Simulation summary

## the aqueous equilibrium [TaO(C6H4O2)(OH)2(H2O)]⁻ ⇌ [TaO(C6H4O2)(OH)3]²⁻ + H⁺, ligand, in any protonation state: catecholate
DLPNO-CCSD(T)/CBS//B3LYP-D4 plus ωB97M-V/SMD solvation with no outer waters and a literature proton hydration energy results
remark: the same calculation in ωB97M-V/SMD missed its lab check; the method's mean absolute error on like measurements is 4.4 log units
pKa at 25 °C: 13.0

## the aqueous equilibrium [Au(HSO4)(OH)(H2O)2]⁺ ⇌ [Au(SO4)(OH)(H2O)2] + H⁺, ligand, in any protonation state: sulfate
PBE0-D3(BJ)/SMD//B3LYP-D4 with no outer waters and a literature proton hydration energy results
remark: the same calculation in ωB97M-V/SMD missed its lab check; the method's mean absolute error on like measurements is 4.1 log units
pKa at 25 °C: -8.9

## acid dissociation [B(C6H6O7)(OH)(H2O)] ⇌ [B(C6H5O7)(OH)]⁻ + H2O + H⁺ in aqueous solution, ligand, in any protonation state: citrate
r2SCAN-D4/SMD//B3LYP-D4 with 12 explicit outer waters results
remark: the same calculation in ωB97M-V/SMD missed its lab check; the method's mean absolute error on like measurements is 2.6 log units
pKa at 25 °C: 2.5

## the aqueous equilibrium [Zr(C3H3O4)(OH)(H2O)4]²⁺ ⇌ [Zr(C3H2O4)(OH)(H2O)4]⁺ + H⁺, ligand, in any protonation state: malonate
DLPNO-CCSD(T)/CBS//B3LYP-D4 plus ωB97M-V/SMD solvation with no outer waters and a literature proton hydration energy results
remark: the same calculation in ωB97M-V/SMD missed its lab check; the method's mean absolute error on like measurements is 4.4 log units
pKa at 25 °C: -5.0

## reaction [Ba(C2HO4)(H2O)7]⁺ + H2O = [Ba(C2O4)(H2O)8] + H⁺ in water, ligand, in any protonation state: oxalate
r2SCAN-D4/SMD//B3LYP-D4 with no outer waters and a literature proton hydration energy results
remark: the same calculation in ωB97M-V/SMD missed its lab check; the method's mean absolute error on like measurements is 4.0 log units
pKa at 25 °C: 7.7

## aqueous H⁺ dissociation ([Zr(HPO4)(H2PO4)(OH)(H2O)5] = [Zr(HPO4)2(OH)(H2O)2]⁻ + 3 H2O + H⁺), ligand, in any protonation state: phosphate
PBE0-D3(BJ)/SMD//B3LYP-D4 with 12 explicit outer waters results
remark: the same calculation in ωB97M-V/SMD missed its lab check; the method's mean absolute error on like measurements is 2.2 log units
pKa at 25 °C: -0.2

## aqueous-phase deprotonation reaction [Sc(NO3)(H2O)5]²⁺ → [Sc(NO3)(OH)(H2O)4]⁺ + H⁺, ligand, in any protonation state: nitrate
ωB97M-V/SMD//B3LYP-D4 with 12 explicit outer waters results
remark: this method missed its lab check; the method's mean absolute error on like measurements is 1.6 log units; a species may have a lower form
pKa at 25 °C: 5.2
standard Gibbs energy of reaction at 25 °C: 29.9 kJ/mol

## aqueous-phase deprotonation reaction [Cr(C5H7O2)(H2O)4]²⁺ → [Cr(C5H7O2)(OH)(H2O)3]⁺ + H⁺, ligand, in any protonation state: acetylacetonate
r2SCAN-D4/SMD//B3LYP-D4 with 12 explicit outer waters results
remark: the same calculation in ωB97M-V/SMD missed its lab check; the method's mean absolute error on like measurements is 2.6 log units
pKa at 25 °C: 2.1